When hexagonal YCuIn (P-62m, hexagonal) is calculated with HSE06, the calculated band gap is 0.00 eV. We ran HISS on a (110)-oriented tetragonal V5Al4 surface (I4/mmm, tetragonal) (18.4 Å film) and found that its calculated band gap is 0.00 eV. When karelianite (vanadium(III) oxide) is calculated with r2SCAN+D3(BJ)-ATM, the calculated band gap is 0.00 eV. When V2O3 (monoclinic, C2/c) is measured, the optical gap is 0.66 eV (low-temperature insulating phase). When MgAu2Sn (Fm-3m) is calculated with r2SCAN, the calculated band gap is 0.00 eV. We ran rev-vdW-DF2 on tetragonal SrAu2Ag2 (I4/mmm, tetragonal) and found that its calculated band gap is 0.00 eV. We ran r2SCAN+SOC on monoclinic La4AuZn2Al (C2/m, monoclinic) and found that its calculated band gap is 0.00 eV. When monoclinic In3Ga3P2As4 (Pm, monoclinic) is calculated with r2SCAN, the calculated band gap is 0.57 eV. We ran vdW-DF3-opt2 on a (010)-oriented orthorhombic SrAg2GaSn surface (Imm2, orthorhombic) (4.5 Å film) and found that its calculated band gap is 0.00 eV.